r2SCAN ΔSCF gives an O atom (of a hydroxyl; neighbours Ga at 1.85 Å (which has 4 O), Ga at 1.97 Å (4 O); H at 0.984 Å; 0.98 Å from the defect) at interstitial H (charge -1; as a hydroxyl; nearest metals Ga at 2.5 Å, Ga at 2.5 Å, Zn at 2.9 Å, Ga at 3.0 Å and Ga at 3.2 Å) in amorphous Ga-Zn oxide (Ga:Zn = 2:1) (remark: a learned potential made the glass; metals trap two of the electrons, and in HSE06 such forms are almost never as stable as charge +1; includes a lasting rearrangement of the glass; without the cell's charged background, about 0.2 eV higher per unit of positive charge) an O 1s BE shift vs. mean O BE of the defect-free film of 1.53 eV.
HSE06 ΔSCF on r2SCAN geometries predicts that the H–Zn complex (H_i–Zn_Al) in corundum (aluminum oxide) (charge 0, atom: O with 1 H at 0.99 Å, 3 Al at 1.88 to 2.11 Å and 1 Zn at 2.40 Å, 1.0 Å from the defect) (remark: such values missed their lab check) has a ΔEB(O 1s) relative to the perfect crystal of 1.89 eV.
HSE06 ΔSCF on r2SCAN geometries gives the vacancy–C complex (V_O–C_O) in monoclinic gallium(III) oxide (charge 0, on the Ga site with 4 O at 1.84 to 1.87 Å, the O site with 3 Ga at 1.84 to 1.94 Å and the O site with 4 Ga at 1.87 to 2.07 Å, atom: O with 4 Ga at 1.82 to 2.23 Å, 2.7 Å from the defect) (remark: such values missed their lab check) a ΔEB(O 1s) relative to the same site in the perfect lattice of -0.86 eV and an O 1s BE shift referenced to the mean over O sites in the pristine host of -0.76 eV.
r2SCAN ΔSCF gives an O atom (bonded to 3 Hf at 2.05 to 2.25 Å; 2.9 Å from the defect's centre; 4.3 Å into the amorphous HfO2 from the electrode's outer plane) at interstitial O (2.0 Å into the amorphous HfO2 from the electrode's outer plane) in a stack of a-HfO2/a-SiO2 between TiN(001) electrodes with 1.7 extra O atoms per nm² (remark: atoms' shifts narrowly missed their lab check; one small model of the interface; includes a wider rearrangement of the stack; atoms move off their sites; the shift's zero is unsure by a few tenths of an eV) an O 1s binding energy shift with respect to the average in defect-free amorphous HfO2 at 3–5.5 Å from the metal of -0.29 eV.
LAK ΔSCF on r2SCAN geometries gives an O atom (neighbours In at 2.10 Å (which has 5 O), In at 2.13 Å (5 O), In at 2.18 Å (6 O); 2.51 Å from the defect) at interstitial H (charge -1; as H on metal; nearest metals Zn at 1.7 Å, Zn at 1.7 Å, Ga at 2.2 Å, In at 2.8 Å and In at 3.0 Å) in glassy InGaZnO4 (remark: not checked against measurements; a learned potential made the glass; usually not the lowest form at this charge; without the cell's charged background, about 0.2 eV higher per unit of positive charge) an O 1s BE shift vs. mean O BE of the defect-free film of -1.22 eV.
r2SCAN ΔSCF on HSE06 geometries predicts that an O atom (bonded to 3 Al at 1.80 to 1.90 Å; 1.9 Å from the defect's centre; 3.8 Å into the amorphous Al2O3 from the interface) at an O vacancy (charge +2; 5.1 Å into the amorphous Al2O3 from the interface) in a stack of non-crystalline Al2O3 layer over a non-crystalline InGaZn4O7 underlayer (remark: atoms' shifts narrowly missed their lab check; one small model of the interface; includes a wider rearrangement of the stack; includes this model's interface dipole) has a ΔEB(O 1s) referenced to the average line position inside the a-InGaZn4O7 layer without the defect of 2.57 eV.
PBEsol ΔSCF on HSE06 geometries gives an O atom (bonded to 2 Si at 1.64 Å with an angle of 134°; 3.1 Å from the defect's centre; 0.8 Å into the amorphous SiO2 from the Si/SiO2 interface at the channel's upper face) at interstitial H (charge -1; 2.2 Å into the amorphous SiO2 from the Si/SiO2 interface at the channel's upper face) in a stack of HfO2/SiO2/Si(001) (remark: atoms' shifts narrowly missed their lab check; one small model of the interface; includes a wider rearrangement of the stack) an O 1s BE shift vs. the same atom without the defect of 0.04 eV, an initial-state component of the O 1s CLS vs. the same atom in the defect-free cell of 0.05 eV and a final-state (screening) contribution to the O 1s binding energy shift relative to the same atom in the defect-free structure of -0.01 eV.
RPBE ΔSCF on r2SCAN+rVV10 geometries predicts that an O atom (bonded to H and C, and to Rh of the surface; donating an H bond to O) of intact adsorbed hexafluoroacetylacetone (enol) on bare (111)-oriented rhodium surface (areal coverage of 1.01 per square nanometer) (remark: not checked against measurements) has a core-level O 1s binding-energy shift (relative to O bonded to H and C in gaseous Hhfac, after adding the adsorbate-free surface's work function) of -2.96 eV.
HSE06 ΔSCF gives an O atom (bonded to 1 Al at 1.71 Å and 1 In at 2.01 Å with an angle of 140°; 0.1 Å into the InAs from the interface) in a stack of Al2O3/In-terminated InAs(001) (remark: atoms' shifts narrowly missed their lab check; one small model of the interface; includes this model's interface dipole) an O 1s binding energy shift relative to the average inside the amorphous Al2O3 of -2.16 eV.
HSE06 ΔSCF on r2SCAN geometries gives an O atom (neighbours Zn at 1.97 Å (which has 4 O), Zn at 1.99 Å (4 O), Zn at 2.01 Å (4 O), Zn at 2.03 Å (4 O)) in amorphous indium gallium zinc oxide with an atomic ratio of In:Ga:Zn = 1:1:4 (undefected host, quenched structure no. 3) (remark: not checked against measurements; a learned potential made the glass) an O 1s BE shift vs. mean O BE of the defect-free film of -0.52 eV.
HSE06 ΔSCF on r2SCAN geometries predicts that an O atom (neighbours Ga at 1.80 Å (which has 4 O), Ga at 1.92 Å (5 O), In at 2.11 Å (5 O); 3.92 Å from the defect) at interstitial H (charge -1; as H on metal; nearest metals In at 1.8 Å, Zn at 2.1 Å, In at 2.6 Å, Zn at 2.8 Å and In at 3.0 Å) in amorphous In-Ga-Zn oxide (In:Ga:Zn = 4:1:1) (remark: not checked against measurements; a learned potential made the glass; usually not the lowest form at this charge; without the cell's charged background, about 0.2 eV higher per unit of positive charge) has an O 1s BE shift vs. mean O BE of the defect-free film of 0.04 eV.
PBEsol ΔSCF on r2SCAN geometries predicts that the F–Al complex (F_O–Al_Sn) in rutile stannic oxide (charge 0, atom: O with 1 Al at 1.93 Å and 2 Sn at 2.06 to 2.07 Å, 1.9 Å from the defect) (remark: such values missed their lab check) has a ΔEB(O 1s) relative to the perfect crystal of -0.31 eV.
r2SCAN ΔSCF gives the vacancy–O complex (V_C–O_C) in 4H-silicon carbide (4H polytype, charge 0, on the C site with 4 Si at 1.89 Å and the C site with 4 Si at 1.88 to 1.90 Å, atom: O with 3 Si at 1.84 to 1.85 Å, part of the defect) (remark: such values missed their lab check) an O 1s XPS chemical shift vs. O on the C site (q = +2) of -1.13 eV, an initial-state term of ΔEB(O 1s) (reference: O on the C site, defect charge +2) of -1.59 eV and a final-state contribution to the O 1s core-level shift relative to O on the C site in charge state +2 of 0.46 eV.
HSE06 ΔSCF on r2SCAN+rVV10 geometries predicts that an O atom (in C2H2F3O2; bonded to C, and to Si of the surface) of reacted CF3COOH (turned into C2H2F3O2 (with H from the slab, on Si)) on H:Si0.5Ge0.5(100)-(2×1) with both atoms of every dimer singly H-terminated (areal coverage of 0.82 per square nanometer) (remark: not checked against measurements; one random arrangement of the alloy; other products may be lower) has an O 1s core-level shift with respect to C-bound O in gaseous CF3COOH of -2.67 eV.
HSE06 ΔSCF on r2SCAN geometries gives an O atom (neighbours Ga at 1.84 Å (which has 4 O), Ga at 1.88 Å (5 O), In at 2.17 Å (5 O)) in amorphous indium gallium zinc oxide with an atomic ratio of In:Ga:Zn = 1:3:2 (undefected host, quenched structure no. 7) (remark: not checked against measurements; a learned potential made the glass) an O 1s BE shift vs. mean O BE of the defect-free film of 0.30 eV.
r2SCAN ΔSCF on HSE06 geometries predicts that an O atom (bonded to 2 Ga at 1.94 to 2.15 Å, 1 Zn at 1.98 Å and 1 In at 2.21 Å; 2.3 Å from the defect's centre; 4.7 Å into the amorphous InGa3Zn2O8 from the interface) at an O vacancy (charge +2; 4.1 Å into the amorphous InGa3Zn2O8 from the interface) in a stack of non-crystalline HfO2 layer over a non-crystalline InGa3Zn2O8 underlayer (remark: atoms' shifts narrowly missed their lab check; one small model of the interface; includes a wider rearrangement of the stack; atoms move off their sites) has a ΔEB(O 1s) referenced to the average line position inside the a-InGa3Zn2O8 layer without the defect of 1.25 eV.
HSE06 ΔSCF on r2SCAN geometries gives an O atom (neighbours Ga at 1.84 Å (which has 4 O), Ga at 1.84 Å (4 O), In at 2.20 Å (6 O)) in amorphous indium gallium zinc oxide with an atomic ratio of In:Ga:Zn = 4:2:3 (undefected host, quenched structure no. 3) (remark: not checked against measurements; a learned potential made the glass) an O 1s BE shift vs. mean O BE of the defect-free film of 0.35 eV.
LAK ΔSCF on r2SCAN geometries predicts that an O atom (of a hydroxyl; neighbours Zn at 1.99 Å (which has 4 O), Zn at 2.04 Å (4 O), Zn at 2.06 Å (4 O); H at 0.969 Å; 0.97 Å from the defect) at interstitial H (charge -1; as a hydroxyl; nearest metals Zn at 2.5 Å, Zn at 2.5 Å, In at 2.5 Å, Zn at 2.6 Å and Zn at 2.8 Å) in amorphous In-Zn oxide (In:Zn = 1:2) (remark: a learned potential made the glass; metals trap two of the electrons, and in HSE06 such forms are almost never as stable as charge +1; without the cell's charged background, about 0.2 eV higher per unit of positive charge) has an O 1s BE shift vs. mean O BE of the defect-free film of 2.20 eV.
r2SCAN ΔSCF on HSE06 geometries predicts that an O atom (bonded to 2 Si at 1.67 to 1.68 Å with an angle of 120°; 5.9 Å from the defect's centre; 1.0 Å into the amorphous SiO2 from the interface at the Si face (0001) of 4H-SiC) at interstitial H (charge -1; 4.7 Å into the amorphous SiO2 from the interface at the C face (000-1) of 4H-SiC) in a stack of SiO2 on polar 4H-SiC surfaces (remark: atoms' shifts narrowly missed their lab check; one small model of the interface) has a ΔEB(O 1s) referenced to the average line position inside the a-SiO2 layer without the defect of -0.95 eV.
HSE06 ΔSCF gives an O atom (bonded to 1 H at 1.01 Å, 1 Ga at 1.90 Å and 1 In at 2.17 Å; bonded to the added H; 6.8 Å into the amorphous InGaZnO4 from the interface) at an O vacancy with added H (charge +3; 6.3 Å into the amorphous InGaZnO4 from the interface) in a stack of non-crystalline SiO2 layer over a non-crystalline InGaZnO4 underlayer (remark: atoms' shifts narrowly missed their lab check; one small model of the interface; includes a wider rearrangement of the stack; atoms move off their sites; the passivant doesn't stay bonded at the defect) a ΔEB(O 1s) referenced to the average line position inside the a-InGaZnO4 layer without the defect of 2.05 eV.
r2SCAN ΔSCF on r2SCAN+rVV10 geometries predicts that an O atom (bonded to C, and to 2 Ru of the surface; accepting an H bond from O) of intact adsorbed hexafluoroacetylacetone (enol) on Ru(0001), with a quarter layer of O in hcp hollows (2×2) (coverage 0.99 per nm²) (remark: not checked against measurements) has a core-level O 1s binding-energy shift (relative to O bonded to C in gaseous Hhfac, after adding the adsorbate-free surface's work function) of -2.88 eV, an initial-state part of the O 1s shift (relative to O bonded to C in gaseous Hhfac, after adding the adsorbate-free surface's work function) of 0.45 eV and a final-state (screening) part of the O 1s shift (relative to O bonded to C in gaseous Hhfac, after adding the adsorbate-free surface's work function) of -3.33 eV.
HSE06 ΔSCF on r2SCAN+rVV10 geometries gives an O atom (in C9H24HfN3O3; bonded to H and O) of the adsorbed product of the step O-Hf(NEtMe)3* + O3 → O-Hf(NEtMe)2(NMeCHMe-OOOH)* (earlier: Hf(NEtMe)4 binds at O-H and loses NEtMe as HNEtMe) on α-cristobalite SiO2(101) with 4.9 single silanols per nm² (coverage 0.61 per nm²) (remark: not checked against measurements; the product may have lower forms; less sure, as electrons probably drifted into a level that the hole pulls down) an O 1s CLS vs. O-bonded O in gas-phase O3 of -1.75 eV.
PBEsol ΔSCF on r2SCAN geometries gives an O atom (bonded to 1 Ti at 1.80 Å and 2 Hf at 2.08 to 2.21 Å; bonded to the added Ti; 3.9 Å into the amorphous HfO2 from the electrode's outer plane) at Ti on Hf's site (2.6 Å into the amorphous HfO2 from the electrode's outer plane) in a stack of TiN(001)–amorphous HfO2–TiN(001) junction with O added at an areal density of 5.2 nm⁻² (remark: atoms' shifts narrowly missed their lab check; one small model of the interface; the stack has a lower, rebuilt form) an O 1s BE shift vs. the same atom without the defect of 0.05 eV, an initial-state component of the O 1s CLS vs. the same atom in the defect-free cell of 0.42 eV and a final-state (screening) contribution to the O 1s binding energy shift relative to the same atom in the defect-free structure of -0.37 eV.
PBEsol ΔSCF on r2SCAN geometries gives an O atom (bonded to 3 Hf at 2.04 to 2.27 Å; 3.5 Å into the amorphous HfO2 from the electrode's outer plane) in a stack of W(110)/a-HfO2/W(110) (remark: atoms' shifts narrowly missed their lab check; one small model of the interface; the stack has a lower, rebuilt form; the shift's zero is unsure by a few tenths of an eV) an O 1s BE shift (reference: mean peak position in amorphous HfO2, 3–5.5 Å from the metal) of 0.17 eV, an O 1s binding energy shift due to initial-state effects, relative to the mean over O atoms in the amorphous HfO2 lying 3 to 5.5 Å from the metal of 0.42 eV and a final-state screening component of the O 1s XPS shift relative to the mean line 3–5.5 Å into the amorphous HfO2 from the metal of -0.25 eV.